Calculated properties

Y2Mn2ReNiSi4 in I-4 by vdW-DF2 (remark: doubtful: it includes the strain energy of another functional's geometry) => energy of mixing from Y2Mn3NiSi4 and Y2Re3NiSi4 in the P-4m2 structure -3.457 meV/atom